Calculated properties

- NiO$_6$RuSr$_2$ (space group I4/m, No. 87): r2SCAN+U interband ε2 (3 eV) 4.2, interband ε2 (5 eV) 3.8
- C$_3$OSc$_8$ (space group R-3m, No. 166): r²SCAN interband ε2 (3 eV) 7.4, interband ε2 (5 eV) 7.0
- CaGeSi (space group R-3m, No. 166): r²SCAN interband ε2 (3 eV) 21, interband ε2 (5 eV) 9.0
- CaYMg2 (space group Fm-3m): r²SCAN interband ε2 (0.5 eV) 46, interband ε2 (0.75 eV) 32, interband ε2 (1 eV) 21, interband ε2 (1.25 eV) 13, interband ε2 (1.5 eV) 15, interband ε2 (2 eV) 9.9
- La6Ru2PdBr3 (space group C2/m): r2SCAN+rVV10 interband ε2 (3 eV) 12, interband ε2 (5 eV) 6.1
- Cu$_5$Ge (space group Cmmm, No. 65): r²SCAN interband ε2 (0.5 eV) 105, interband ε2 (0.75 eV) 33, interband ε2 (1 eV) 18, interband ε2 (1.25 eV) 14, interband ε2 (1.5 eV) 9.9, interband ε2 (2 eV) 8.0
- Au$_2$BiDy$_5$ (space group I4/mcm, No. 140): r²SCAN interband ε2 (3 eV) 9.0, interband ε2 (5 eV) 7.6
- Ca2Au2Al3 (space group C2/m): r²SCAN interband ε2 (3 eV) 9.3, interband ε2 (5 eV) 4.8
- Ag$_6$CaMg$_5$ (space group Immm, No. 71): r²SCAN interband ε2 (3 eV) 2.9, interband ε2 (5 eV) 2.7
- MgNd$_4$Ru (space group F-43m, No. 216): r²SCAN interband ε2 (0.5 eV) 90, interband ε2 (0.75 eV) 62, interband ε2 (1 eV) 51, interband ε2 (1.25 eV) 36, interband ε2 (1.5 eV) 26, interband ε2 (2 eV) 22
- MnRu$_2$Ti (space group Fm-3m, No. 225): r²SCAN interband ε2 (3 eV) 28, interband ε2 (5 eV) 11
- CaInIr (space group P-62m, No. 189): r²SCAN interband ε2 (0.5 eV) 58, interband ε2 (0.75 eV) 34, interband ε2 (1 eV) 36, interband ε2 (1.25 eV) 35, interband ε2 (1.5 eV) 26, interband ε2 (2 eV) 20
- ordered Ta$_{0.5}$Nb$_{0.5}$Mn (space group P4/mmm, No. 123): r²SCAN interband ε2 (3 eV) 29, interband ε2 (5 eV) 17
- Cu$_4$Pt$_3$ (space group R3, No. 146): r²SCAN interband ε2 (0.5 eV) 86, interband ε2 (0.75 eV) 67, interband ε2 (1 eV) 50, interband ε2 (1.25 eV) 43, interband ε2 (1.5 eV) 34, interband ε2 (2 eV) 22
- Ge$_4$Pt$_3$Y$_2$Zn (space group P-4m2, No. 115): r²SCAN interband ε2 (0.5 eV) 47, interband ε2 (0.75 eV) 42, interband ε2 (1 eV) 28, interband ε2 (1.25 eV) 17, interband ε2 (1.5 eV) 13, interband ε2 (2 eV) 13
- ordered BaMg$_{1.5}$Zn$_{0.5}$Ge$_2$ (space group P-4m2, No. 115): r²SCAN interband ε2 (3 eV) 21, interband ε2 (5 eV) 6.3